Calculated properties

Formula; Space group; Case; Functional; Result
Mn3FeGe2; Amm2; double counting: fixed, bands: pbesol, kelvin: 600; PBEsol+DMFT at 600 K with a fixed double counting, paramagnetic; "DMFT spectral gap in the paramagnetic state 0.0 eV; DMFT local moment m_loc on long timescales 3.28 μB; highest DMFT-calculated instantaneous local moment along the quantization axis 3.49 μB"
Mn2FeAl; Imm2; -; PBEsol+DMFT at 600 K with a fixed double counting, paramagnetic; "DMFT spectral gap in the paramagnetic state 0.0 eV; highest DMFT-calculated instantaneous local moment along the quantization axis 3.09 μB; DMFT local moment m_loc on long timescales 2.68 μB"